thortveitite-type Sc2Ge2O7 (C2/m) / B3LYP / theoretical E_gap 6.62 eV
C6H12N2O4 (P-1), at 1 GPa / LC-ωPBE / theoretical E_gap 10.45 eV
Cu4ZnAl intermetallic (#12) / HSE / theoretical E_gap 0.00 eV
C2H8N2 (#14), pressure: 3 GPa / HSE06+D3 / theoretical E_gap 6.15 eV
molybdenum tungsten carbide (MoW2C) (#63) / LDA / theoretical E_gap 0.00 eV
KOH (R3m) / GW (G0W0@PBE) / theoretical E_gap 6.35 eV
Al7PSb6 (I-4m2), +0.5% uniaxial strain along [100] / GGA-PBEsol / theoretical E_gap 0.75 eV
In4N2PAs (Aem2) / HSE / theoretical E_gap 0.00 eV
La4Ni4Ge2AsP (Imm2), +0.8% uniaxial strain along [010] / GGA-PBEsol / theoretical E_gap 0.00 eV
thallium indium oxide (TlInO2) (#46) / r2SCANh / theoretical E_gap 2.70 eV
magnesium manganese nitride (Mg2MnN3) (#2), [001] axis strained uniaxially by -3% / GGA-PBEsol (remark: doubtful: the gap is so narrow that the bands may be crossed or inverted) / theoretical E_gap 0.12 eV
At3P (#148), fixed AsAt3 cell / HSE06+D3(BJ) / theoretical E_gap 2.04 eV
CdSnO3 (cadmium metastannate) (#148), pressure: 10 GPa / GW (G0W0@r2SCAN) / theoretical E_gap 3.19 eV; vs expt.: CdSnO3 (ilmenite, R-3) at ambient pressure: band gap 3.07 eV
CH4N2Se (#26) / GW (G0W0@HSE06) / theoretical E_gap 5.70 eV
calcium rhenium fluoride (CaReF6) (#148), [0001] axis strained uniaxially by -2.4% / HSE (remark: doubtful: the cell may not be fully relaxed) / theoretical E_gap 4.07 eV
antipolar orthorhombic zirconium dioxide, +0.8% (001) biaxial strain / GGA-PBEsol / theoretical E_gap 3.65 eV; vs expt.: unstrained ZrO2 (phase not stated): band gap 5.8 eV
Cl (chlorine) (#64) / GW (G0W0@r2SCAN) / theoretical E_gap 4.82 eV
CCrN2Ti2 (#42), pressure: 12 GPa / r2SCAN+rVV10 / theoretical E_gap 0.00 eV
Y4BiSb3 (Cmmm), at 2 GPa / HSE / theoretical E_gap 0.00 eV
Ba2Cl2PTl (#187), (0001) in-plane biaxial strain of +4.5%, no out-of-plane cell relaxation / LDA / theoretical E_gap 0.36 eV
HP-Bi2O3 (P31c) / GGA-PBEsol / theoretical E_gap 1.51 eV; vs expt.: Bi2O3 (phase not stated): band gap 2.8 eV (n-type electrode)
magnesium lead selenide (MgPb5Se6) (#155) / r2SCAN+D3(BJ) / theoretical E_gap 1.16 eV
Mo2Ir3Co3 intermetallic (#6), [100] axis strained uniaxially by +1.5% / r²SCAN / theoretical E_gap 0.00 eV
PdAgZnTl intermetallic (#216) / HSE / theoretical E_gap 0.00 eV
S3SeW2 (#160), -3.6% (0001) biaxial strain / GFN1-xTB (tight binding) / theoretical E_gap 1.28 eV
MnFe4Co2Pd (P4/mmm) / HSE / theoretical E_gap 0.00 eV
GeSSe3Sn (#11), +4.5% (100) biaxial strain / HSE06+D3 / theoretical E_gap 0.87 eV
CrAl8 intermetallic (#139) / PBEsol+SOC / theoretical E_gap 0.00 eV
Ta4TiNbFe2 (P4/mmm) / HSE / theoretical E_gap 0.00 eV
RhZn13 (C2/m) / GGA-PBEsol / theoretical E_gap 0.00 eV
gold tin antimonide (Au2SnSb2) (#166), +3% (0001) biaxial strain / r2SCAN+SOC / theoretical E_gap 0.00 eV
HfPd4In3 intermetallic (#166) / GGA-PBEsol / theoretical E_gap 0.00 eV